Calculated properties

r2SCAN with HSE06 band edges predicts that Ru on Hf's site in HfO2 (space group Pca21) has a transition level above valence band (+2/+1) of 1.00 eV, a transition level below conduction band (+2/+1) of 5.08 eV, a transition level above valence band (+1/0) of 2.16 eV, a transition level below conduction band (+1/0) of 3.92 eV, a transition level above valence band (0/-1) of 2.87 eV and a transition level below conduction band (0/-1) of 3.21 eV.

DFT (r2SCAN) gives the 197Au Mössbauer spectrum of Sr2AuIn3 (space group Fmmm) a quadrupole splitting (Au) of 3.61 mm/s, a field gradient Vzz (Au) of 34.0 ×10²¹ V/m² and a field gradient's asymmetry (Au) of 0.04.

DFT (r2SCAN) predicts that NaAuS4O14 (space group P21/c) has a quadrupole coupling size (Au) of 119 MHz and a highest NQR line (Au) of 61.4 MHz.

DFT (r2SCAN) gives cubic Pt4BaSi12 (space group Im-3) a field gradient Vzz (Pt) of 5.99 ×10²¹ V/m² and a field gradient's asymmetry (Pt) of 0.00.